First-principles data

Compound; Functional; Remark; Log10 of the backward rate constant in s⁻¹ (300 °C, per site at unit coverages)
loss of one Cl atom from adsorbed SiBrCl to the surface, forming SiBr* and Cl*, on Si-terminated MoSi₂(112) in the tetragonal phase; harmonic transition-state theory on r²SCAN+rVV10//rev-vdW-DF2; "the same calculation in rev-vdW-DF2 missed its lab check on barriers; the surface itself rearranges"; 6.1